DFT results

| Compound | Case | Functional | Remark | Result |
|---|---|---|---|---|
| C solute at the (11-23)[1-100] symmetrical tilt grain boundary in hcp Ru | 0.83 nm² per solute atom | PBEsol | only its sign in r2SCAN was checked against measurements | ΔW<sub>sep</sub> per solute atom (Rice-Wang), solute at the most stable site of either fracture surface, negative for embrittlement -0.56 eV |
| Mg-doped, O-deficient tetragonal HfO<sub>2</sub> (P42/nmc) with Mg on 6.25% of cation sites and compensating vacancies on 3.12% of O sites | in-plane lattice fixed to the polar phase's (001) plane at 0% biaxial strain, most stable orientation of this phase, one Hf<sub>30</sub>Mg<sub>2</sub>O<sub>62</sub> special quasirandom structure | r2SCAN+rVV10 | not checked against measurements; the tetragonal cell is distorted, and is tetragonal only on average | shortest cell edge in the pseudocubic setting 5.024 Å; intermediate pseudocubic lattice constant 5.051 Å; length of the longest pseudocubic cell edge 5.204 Å |
| pair of neutral Mn and Cu atoms in vacuum | lowest electronic state found, positive when Cu carries the partial positive charge | scalar-relativistic r2SCAN | - | dipole at 0.25 Å internuclear separation -0.64 D; dipole at 0.3 Å internuclear separation -0.19 D; dipole at 0.35 Å internuclear separation -2.07 D; dipole at 0.4 Å internuclear separation -3.81 D; dipole at 0.45 Å internuclear separation -2.29 D; dipole at 0.5 Å internuclear separation -1.69 D |
| monoclinic HfO<sub>2</sub> | Sn incorporated on the Hf sublattice complexed with a missing O atom, charge 0, on the O site with 3 Hf at 2.04 to 2.14 Å, atom: O with 3 Hf at 2.14 to 2.24 Å and 1 Sn at 2.38 Å, 2.4 Å from the defect | r2SCAN ΔSCF | such values missed their lab check | O 1s binding energy shift with respect to the corresponding site in the pristine bulk -0.45 eV; O 1s core-level binding energy shift relative to the average over O sites in the perfect crystal -0.21 eV; initial-state contribution to the O 1s core-level shift relative to the same site in the perfect crystal -0.23 eV; final-state relaxation contribution to the O 1s BE shift from the perfect-lattice value at the same site -0.22 eV |